{"compound": "ordered In₀.₄Ga₀.₆Sb", "space_group": "I-4m2", "system": "(100) surface, 4.4 Å thick film", "method": "HSE06", "calculated minimum direct energy gap [eV]": 1.286, "lab value": "bulk In0.4Ga0.6Sb (alloy, F-43m): band gap 0.4 eV (polycrystal, 300 K, electrical and optical)"}
{"compound": "UN2", "space_group": "Fm-3m", "system": "(111) surface, 12.1 Å film", "method": "r2SCAN", "IP [eV]": 5.62}
{"compound": "EuSeS", "space_group": "Cm", "method": "PBEsol", "heat of formation [eV atom⁻¹]": -1.42}
{"compound": "Sr3CaAg4", "space_group": "P4/mmm", "system": "neutral Sr vacancy (site 1 of 3), 32-atom cell", "method": "HISS", "density of states within about 0.4 eV of the Fermi energy [states/eV per atom]": 0.588}
{"compound": "ordered Ge₀.₄Si₀.₆", "space_group": "C2/c", "system": "(110) surface, 9.4 Å thick hydrogen-passivated film", "method": "r2SCAN", "CBM depth below vacuum [eV]": 3.31}
{"compound": "ZrCrAlC", "space_group": "P-6m2", "system": "(11-20) surface, 4.6 Å film", "method": "PBEsol", "density of states within about 0.2 eV of the Fermi energy [states/eV per atom]": 0.550, "maximum site-projected spin moment [μ_B]": 0.000}
{"compound": "Au1 P1 Sr1", "space_group": "P6₃/mmc", "system": "(11-20) surface, 4.3 Å thick film", "method": "r2SCAN", "calculated minimum direct energy gap [eV]": 1.000}
{"compound": "VSnPtSe6", "space_group": "Cm", "system": "sheet, 1 layer", "method": "r²SCAN+D3(BJ)", "cleavage energy Ecl [J m⁻²]": 0.40}